With DFT (LDA), we obtain for Bi substituting for Sn in SnSi2O6 [C2] (1 in 4) a net spin moment of the cell of 1 μB and a largest spin moment on one atom of 0.180 μB.